Task: estimate the r²SCAN result for KCuH3 (I4/mcm) (-1.2% uniaxial strain along [110]) (remark: doubtful: the cells may differ in a second way, such as a distortion that only some of them made, so their differences needn't come from the stated change).
Answer: E_strained − E_unstrained -1.942 meV per atom and uniaxial stress (+ tensile, − compressive) 0.550 GPa

Q: What does EAM (force field) give for orthorhombic Co7Fe (Cmm2) (+2% strain along the [010] axis, no transverse cell relaxation)?
A: The E_strained − E_unstrained is 4.655 meV per atom and the uniaxial stress (+ tensile, − compressive) is 6.501 GPa.

Task: estimate the GFN1-xTB (tight binding) result for trigonal SiGe (P3m1) (+1% strain along the [1-100] axis, no transverse cell relaxation).
Answer: E_strained − E_unstrained 0.927 meV per atom and uniaxial stress (+ tensile, − compressive) 1.281 GPa

Q: What does PET-OMat-S (machine-learned potential) give for monoclinic GaCuSSe (Cc) (+1.5% biaxial strain parallel to (001), zero out-of-plane strain)?
A: The E_strained − E_unstrained is 4.142 meV per atom and the mean in-plane normal stress in the tension-positive convention is 2.053 GPa.

Task: estimate the GGA-PBEsol result for Cs2SnI6 (Fm-3m) (-2% uniaxial strain along [001]).
Answer: E_strained − E_unstrained 0.385 meV per atom and uniaxial stress (+ tensile, − compressive) -0.157 GPa

Q: What does SevenNet-l3i5 (machine-learned potential) give for GaAlNP (Pmc21) (-1.5% biaxial strain in the (001) plane)?
A: The E_strained − E_unstrained is 3.253 meV per atom and the mean in-plane normal stress in the tension-positive convention is -2.369 GPa.

Q: What does MACE-MPA-0 (machine-learned potential) give for orthorhombic Sn8AuNi (C222) ((001)-plane biaxial strain: +3%)?
A: The E_strained − E_unstrained is 11.29 meV per atom and the mean in-plane normal stress in the tension-positive convention is 2.303 GPa.

Q: What does r²SCAN give for trigonal In2Au3 (P-3m1) (+2% biaxial strain parallel to (0001), zero out-of-plane strain) (remark: doubtful)?
A: The E_strained − E_unstrained is 10.08 meV per atom.

Task: estimate the GFN1-xTB (tight binding) result for rhombohedral Al3GaP3As (R3m) (+2.4% strain along the [0001] axis, no transverse cell relaxation).
Answer: E_strained − E_unstrained 4.870 meV per atom and uniaxial stress (+ tensile, − compressive) 2.924 GPa

Q: What does PET-OMat-S (machine-learned potential) give for a sheet of GeP (+1.2% biaxial strain in its plane)?
A: The E_strained − E_unstrained is 2.291 meV per atom and the average in-plane stress σ2D (+ tensile, − compressive) is 1.000 N/m.

Task: estimate the PET-OMAD-S (machine-learned potential) result for orthorhombic InScYN3 (Imm2) ((001)-plane biaxial strain: -0.8%).
Answer: E_strained − E_unstrained 1.858 meV per atom and mean in-plane normal stress in the tension-positive convention -2.941 GPa

Task: estimate the GFN1-xTB (tight binding) result for trigonal GaIn2P2As (P3m1) ((10-10)-plane biaxial strain: +2%).
Answer: E_strained − E_unstrained 6.743 meV per atom and mean in-plane normal stress in the tension-positive convention 2.137 GPa

Q: What does CHGNet 0.3.0+D3(BJ) (machine-learned potential) give for monoclinic Ga2PAs (Cm) (uniaxial strain ε = -1.5% along [100])?
A: The E_strained − E_unstrained is 0.615 meV per atom and the uniaxial stress (+ tensile, − compressive) is -0.669 GPa.

Task: estimate the MACE-MPA-0 (machine-learned potential) result for Ru4Ge3Sn (R3) (+0.8% biaxial strain in the (0001) plane).
Answer: E_strained − E_unstrained 1.943 meV per atom and mean in-plane normal stress in the tension-positive convention 2.484 GPa

Q: What does EAM (force field) give for δ-Al3Ni2 (P-3m1) (-0.8% uniaxial strain along [0001])?
A: The E_strained − E_unstrained is 0.271 meV per atom and the uniaxial stress (+ tensile, − compressive) is -0.707 GPa.

Task: estimate the GGA-PBE result for cubic perovskite PbCsF3 ((001)-plane biaxial strain: +1.5%).
Answer: E_strained − E_unstrained 2.211 meV per atom and mean in-plane normal stress in the tension-positive convention 1.251 GPa

Q: What does GGA-PBE give for cubic RbCsO (F-43m) ((001)-plane biaxial strain: -1.5%)?
A: The E_strained − E_unstrained is 2.553 meV per atom and the mean in-plane normal stress in the tension-positive convention is -0.954 GPa.

Task: estimate the EAM (force field) result for orthorhombic WTa (Cmmm) ((001)-plane biaxial strain: -1.2%).
Answer: E_strained − E_unstrained 6.617 meV per atom and mean in-plane normal stress in the tension-positive convention -5.392 GPa

Task: estimate the PET-OMat-S (machine-learned potential) result for NiCo2Se4 (Fd-3m) (-1% biaxial strain in the (001) plane).
Answer: E_strained − E_unstrained 1.696 meV per atom and mean in-plane normal stress in the tension-positive convention -1.629 GPa

Q: What does PBE+D3(BJ) give for rhombohedral BiSb3SeTe5 (R3m) (+2% biaxial strain parallel to (0001), zero out-of-plane strain)?
A: The E_strained − E_unstrained is 7.485 meV per atom and the mean in-plane normal stress in the tension-positive convention is 1.860 GPa.

Task: estimate the PBE+D3 result for tetragonal AgI (P4/nmm) (+3% biaxial strain in the (001) plane).
Answer: E_strained − E_unstrained 1.867 meV per atom and mean in-plane normal stress in the tension-positive convention 0.269 GPa

Q: What does LDA give for WMoS4 (P-6m2) (+1.5% biaxial strain in the (0001) plane) (remark: doubtful: it includes the strain energy of another functional's geometry)?
A: The E_strained − E_unstrained is 14.87 meV per atom.

Q: What does vdW-DF-cx give for rhombohedral SnC (R3m) ((0001)-plane biaxial strain: +1.5%) (remark: doubtful: it includes the strain energy of another functional's geometry)?
A: The E_strained − E_unstrained is 11.48 meV per atom.

Q: What does GFN1-xTB (tight binding) give for orthorhombic Ga4InP5 (Imm2) (uniaxial strain ε = +1.5% along [100])?
A: The E_strained − E_unstrained is 1.521 meV per atom and the uniaxial stress (+ tensile, − compressive) is 1.419 GPa.

Task: estimate the PET-OMAD-S (machine-learned potential) result for monoclinic Ge3Si13 (Cm) (+1.6% biaxial strain parallel to (001), zero out-of-plane strain).
Answer: E_strained − E_unstrained 6.197 meV per atom and mean in-plane normal stress in the tension-positive convention 2.954 GPa

Task: estimate the PET-OMAD-S (machine-learned potential) result for orthorhombic Al6Mn (Cmcm) (+2.25% biaxial strain parallel to (001), zero out-of-plane strain).
Answer: E_strained − E_unstrained 11.17 meV per atom and mean in-plane normal stress in the tension-positive convention 5.029 GPa

Task: estimate the PET-OMat-S (machine-learned potential) result for tetragonal Ni5PtFe2 (P4/mmm) (uniaxial strain ε = +0.5% along [001]).
Answer: E_strained − E_unstrained 0.129 meV per atom and uniaxial stress (+ tensile, − compressive) 0.732 GPa

Task: estimate the rigid-ion Morse (force field) result for monoclinic Zn2MgO3 (Cm) ((001)-plane biaxial strain: +1%).
Answer: E_strained − E_unstrained 1.114 meV per atom and mean in-plane normal stress in the tension-positive convention 1.466 GPa

Q: What does GGA-PBEsol give for β-Ga2Se3 (Cc) ((001)-plane biaxial strain: -2.25%)?
A: The E_strained − E_unstrained is 7.371 meV per atom and the mean in-plane normal stress in the tension-positive convention is -2.103 GPa.

Q: What does MACE-MPA-0 (machine-learned potential) give for a sheet of BiSbSeTe2 (+3.2% uniaxial strain in its plane, at right angles to a shortest lattice vector)?
A: The E_strained − E_unstrained is 4.754 meV per atom and the uniaxial stress (tension positive) is 1.483 N/m.

Q: What does PET-MAD-S 1.6 (machine-learned potential) give for orthorhombic Ge2N2O (Cmc21) ((001)-plane biaxial strain: +0.5%)?
A: The E_strained − E_unstrained is 0.431 meV per atom and the mean in-plane normal stress in the tension-positive convention is 0.978 GPa.

Task: estimate the MACE-MPA-0 (machine-learned potential) result for InScGaAlO6 (R3) (+1.5% uniaxial strain along [0001], other dimensions held).
Answer: E_strained − E_unstrained 2.241 meV per atom and uniaxial stress (+ tensile, − compressive) 4.407 GPa